First-principles data

According to DFT (r2SCAN), LaYIr4Si4 [P4/mmm] has an absorption of a small sphere in water (400 to 700 nm) of 16 μm²/μm³ and an absorption of a small sphere in water (700 to 1350 nm) of 5.7 μm²/μm³.